DFT results

[r2SCAN+rVV10] (0001) face of 4H-SiC with one hydrogen atom bonded to every surface silicon atom, etch step (*C)Si(OH)3 + H2O(g) → *CH + Si(OH)4(g) (H2O breaking the last Si-C back bond; once the site has reacted with 2 H2O), computational cell spanning 0.98 nm² in the surface plane (remark: on the hexagonally stacked one of this polytype's two terraces; so low a frequency is only rough): transition-state imaginary frequency ν‡ (lower limit) = 98 cm^-1
[r²SCAN] N at the Cu(001)/TiN(001) coincidence interface, substitutional on Cu (1.6 Å from the interface plane, one solute per 0.83 nm²), 13:9 commensurate cells, misorientation 33.7°, TiN strains 1.5% and 1.5% (remark: not checked against measurements; an idealized interface, with no sites tried inside the TiN): segregation energy relative to an interstitial site in bulk Cu (negative = favorable segregation) = -1.25 eV
[RPBE//rev-vdW-DF2] the reaction HCOOH* → HCO* + OH* on Ir(211) precovered with 9.1 CO per nm², 1.09 nm² cell (remark: the reactant is unbound in this method, so this means little): activation energy from the adsorbed reactant = 1.53 eV
[r2SCAN+rVV10] hydroxylated α-Al2O3(0001) surface with 15.3 bridging OH groups per nm², band of the O-H stretch of weakly hydrogen-bonded OH bonded to two Al (mixed with the O-H stretch of hydrogen-bonded OH bonded to two Al; one mode per cell) at the reacting site after the step O-H* + SiH2Cl2 → O-SiH2Cl* + HCl, cell covering 1.4 square nanometres (remark: such values missed their lab check in r2SCAN+rVV10; the product may have lower forms; rough for a hydrogen-bonded group): band position with Morse anharmonic correction = 3595 cm^-1
[RPBE on rescaled rev-vdW-DF2 geometries] N-terminated ε-TaN(10-11) surface with one N atom 4.8 Å below it replaced by In (remark: the same calculation in rev-vdW-DF2 missed its lab check on pure metals; metastable, as a structure with a displaced host atom lies over 1 eV lower): ΔE_sub, N replaced by In, references gaseous InH3 − 3/2 H2 (for In) and gaseous NH3 − 3/2 H2 (for N) = 8.41 eV
[r²SCAN] diamond cubic Si, substitutional Au neighboring vanadium at an interstitial site, spin state with total moment 2 μB for defect charge 0 and 3 μB for defect charge -1 (remark: such energies were too low in their lab check): vertical emission energy for radiative electron capture at charge state 0 = 0.12 eV, vertical electron photoionization energy of the defect in charge state -1 = 0.25 eV, vertical luminescence energy for valence-band hole capture, initial defect charge -1 = 0.53 eV, vertical absorption energy for exciting a valence band electron to the defect at charge 0 = 0.65 eV
[RPBE//rev-vdW-DF2] chd adsorbed on Rh(111) precovered with 1.9 (MeCp) per nm², 1.57 nm² cell, chd: 1,3-cyclohexadiene (remark: the same calculation in rev-vdW-DF2 missed its lab check on clean surfaces; the clean surface's cell may differ in width): change in adsorbate binding energy from the clean surface (positive = weakened, negative = strengthened) = 0.64 eV
[r2SCAN+rVV10] SiO2 (amorphous, surface OH: 4.1 nm⁻²), gain peak (mostly the antisymmetric Si-O stretch of O bonded to two Si) in the infrared difference spectrum (after less before, reacting groups only, field normal to the surface, 20 cm-1 line width) of the step O-H* + Si(nPr)(OMe)3 → O-Si(OMe)3* + C3H8, cell covering 1.5 square nanometres (remark: not checked against measurements; one small patch, and a learned potential made the glass; the product may have lower forms): IR intensity gain per cell, expressed as a single line of equal peak height = 99 km/mol
[HSE] wurtzite AlN, Y-on-Al substitution neighboring the N self-interstitial (Y_Al–N_i), ground-state configuration in each charge state (remark: not checked against measurements): relaxation volume at charge +1, Fermi level at the top of the valence band = 22.6 Å3, Ω_rel for q = +1 with EF at the conduction-band minimum = 29.6 Å3, sensitivity of the defect formation energy to biaxial tensile strain in the (001) plane, charge state +1, electron chemical potential at the VBM = -509 meV/%, strain sensitivity of the defect formation energy under [100] uniaxial tensile stress, signed minimum over orientations (q = +1, Fermi level at VBM) = -223 meV/%, formation energy change per unit tensile strain under [100] uniaxial stress, highest value over orientations, q = +1, EF at the valence band maximum = -127 meV/%
[r2SCAN+rVV10] a free-standing (100) film of 8 cation layers cut from tetragonal (P42/nmc) HfO2, indexed on a 3.6 × 3.6 × 5.2 Å cell, with 1 × (O replaced by NH) on each face per 37 Å² cell (remark: not checked against measurements; it may have no barrier to the lower form; only metastable): average bond length of surface OH bridging 2 metal atoms = 2.28 Å, average Bader charge of surface OH bonded to 2 cations = -0.73 e
[r2SCAN+rVV10] t-ZrO2:Sc (P42/nmc) with 12.5% Sc on the cation sublattice and 3.12% charge-compensating V_O on the O sublattice, epitaxially strained to the (111) plane of the polar phase at 0% biaxial strain, in its own lowest-energy orientation, single Zr28Sc4O62 SQS: density = 5.806 g/cm³, effective frequency of the polar phonons = 227 cm^-1
[PBEsol on rescaled r2SCAN geometries] InGaZnO4 (indium gallium zinc oxide) (#160), decohesion between adjacent (0001) planes, ordered-cation R3m structure, cleavage between layers spaced 1.96 Å, terminations O and mixed Ga/O (remark: not checked against measurements): peak cohesive stress in unrelaxed cleavage, approximated by the stress at r2SCAN's peak-stress opening = 26.2 GPa
[ωB97M-V/SMD//B3LYP-D4 with no outer waters] the aqueous conversion of [Mn(CH2N5)(OH)(H2O)4] (distorted octahedral, sextet, ligand bound by 1 ring N) to [Mn(CH2N5)(OH)(H2O)3] (trigonal bipyramidal, sextet, ligand bound by 1 ring N), balanced by liquid water; ligand, in any protonation state: 5-aminotetrazolate (remark: not checked against measurements): standard-state Gibbs free energy change (25 °C) = -8.6 kJ/mol
[r2SCAN+rVV10] unsupported (011) nanosheet comprising 8 cationic layers of orthorhombic Pca21-Hf0.5Zr0.5O2, c-axis polarization, plane-by-plane Hf/Zr alternation, 2 extra F⁻ on the + surface and as many F in place of O on the − surface per 37 Å² cell (remark: not checked against measurements; the bare film is only metastable; it may have no barrier to the lower form; only metastable): IE shift vs. bare film (from bulk Ev, avg. of both faces) = -0.17 eV
[HSE06 on r2SCAN+rVV10 geometries] polar orthorhombic (Pca21) HfO2 with Y on 6.25% of the cation sites and compensating vacancies on 1.56% of the O sites, clamped to the polar phase's (111) plane at 0% biaxial strain, in its own lowest orientation, one quasi-random Hf30Y2O63 cell (remark: not checked against measurements): total energy difference with respect to the Pca2_1 ferroelectric film = 0.0 meV per formula unit
[PBEsol + non-self-consistent spin-orbit coupling on rescaled r2SCAN geometries] W2N (I41/amd), free-standing 0.78 nm diameter [110] nanowire, 24 atoms per repeat, as W16N8, 300 K, current along the wire (remark: not checked against measurements; partly reconstructed from the ideal cut; functionals differ widely on its moments; its moments gain little, and may vanish with more k-points; run without spin, though it may be magnetic): ballistic conductance Gb with EF shifted by -0.2 eV = 1.75 G₀, ballistic conductance Gb with EF shifted by -0.1 eV = 1.87 G₀, ballistic conductance Gb with EF shifted by +0.1 eV = 1.60 G₀, ballistic conductance Gb with EF shifted by +0.2 eV = 1.97 G₀